DFT results

compound  symmetry  functional  remark  total magnetic moment per atom [μB/atom]
Zr2Mn5Sn3  I4/mmm  DFT-r2SCAN  the magnetic order is undecided  0.18
YAuF6  C2/c  DFT-r2SCAN  -  0.00